formula	symmetry	theory	remark	net magnetic moment μ [Bohr magnetons per atom]
Ag2Bi2O3	P1, No. 1	r²SCAN+rVV10	-	0.00
Ga2SiS5	Imm2, No. 44	r²SCAN+rVV10	-	0.00
Rb2NiSe3	Cmcm, No. 63	r2SCAN meta-GGA	-	0.00
Cu2Sc2O5	P21/m, No. 11	r²SCAN+U	-	0.00
MgAl2O4	C2/m	r2SCAN meta-GGA	-	0.00
Fe6BeSi	P-6m2, No. 187	r2SCAN meta-GGA	-	1.79
thorium sesquiselenide	Pmc21, No. 26	r2SCAN meta-GGA	-	0.00
Cu3InO6	C2/m, No. 12	r2SCAN meta-GGA	the magnetic order is undecided	0.13
Ba2CuZrN3	Pmma, No. 51	r2SCAN meta-GGA	-	0.00
Ti8MnCu7	P4mm, No. 99	r2SCAN meta-GGA	-	0.00
Mg5Se3S2	Cmc21, No. 36	r²SCAN+rVV10	-	0.00
La2Yb2Te5	Pmc21	r²SCAN+rVV10	the magnetic order is undecided	0.01
Ba4Sc2Cr4HfV2As2O8	P4/mmm, No. 123	r2SCAN meta-GGA	the magnetic order is undecided	0.37
CoMoN2	P63/mmc, No. 194	DFT (PBEsol)	-	0.00
molybdenum monosulfide	Pm, No. 6	r²SCAN+rVV10	-	0.00
anti-K2NiF4-type Ba4Sb2O	-	r2SCAN meta-GGA	-	0.00
Sr2La3Cr2Ti2N10	I4/mmm, No. 139	r2SCAN meta-GGA	the magnetic order is undecided	0.00
LiAlW2N4	Pnnm	r2SCAN meta-GGA	-	0.00
Ba2GeSiP4	Pbca, No. 61	r2SCAN meta-GGA	-	0.00
Ba2CuSe3	P4/nmm, No. 129	HSE06 hybrid DFT	-	0.00
ScCrF5	P21/c	r²SCAN+U	the magnetic order is undecided	0.57
SnSi3	P-3, No. 147	r2SCAN meta-GGA	the magnetic order is undecided	0.02
La2Sn2O5	P2/c, No. 13	r²SCAN+rVV10	-	0.00
Mg2MnH6	Fm-3m, No. 225	r2SCAN meta-GGA	-	0.11